DFT results

| Formula | Symmetry | Case | Functional | Result |
|---|---|---|---|---|
| Zn2AgAu2Ca | P-3m1 | biaxially strained by -2% in the (0001) plane | r²SCAN | N(E) within ~0.2 eV of EF 0.369 states/eV per atom; total energy per atom referenced to zero strain 8.526 meV atom⁻¹; mean in-plane stress (negative in compression) -3.593 GPa |
| AgAu5 | P-62m | - | HSEsol | N(E) within ~0.2 eV of EF 0.242 states/eV per atom |
| Pd2Cl5F3 | Cm | - | HSE | calculated direct band gap 1.276 eV |
| LiRb2TeH | P4/mmm | - | PET-OMat-S (machine-learned potential) | C44 16.83 GPa; ν (Hill average) 0.276; longitudinal sound speed in the polycrystalline material 2.881 km/s; polycrystalline shear wave velocity 1.603 km/s; Debye temperature from elastic constants 169.7 K |
| Sc2Se2Te | Immm | - | PBEsol on HSE06 bands+SOC | directionally averaged electron mobility at 300 K 56.44 cm²/(V s); electron mobility at 300 K averaged over directions in the strained plane 63.59 cm²/(V s); electron mobility μe normal to the strain plane at 300 K 42.16 cm²/(V s); directionally averaged hole mobility at 300 K 202.2 cm²/(V s); mean in-plane hole mobility at 300 K (plane of strain) 147.7 cm²/(V s); hole mobility μ⊥ at 300 K (perpendicular to the strain plane) 311.0 cm²/(V s) |
| Cd2ZnMgTe2Se2 | Cm | - | GGA-PBEsol | average volume per atom 29 Å³/atom |
| MoGe | Pm-3m | - | HSEsol | average volume per atom 15 Å³/atom |
| Hg4SiGe3Te4 | P3m1 | biaxially strained by -0.75% in the (0001) plane | r²SCAN | lattice constant a 8.317 angstrom; lattice constant c 5.656 angstrom; crystallographic density Dx 7.639 g cm⁻³; avg. NN distance rNN 2.817 angstrom; minimum first-shell distance around Te 2.718 angstrom; longest Te bond length in the first coordination shell 2.857 angstrom |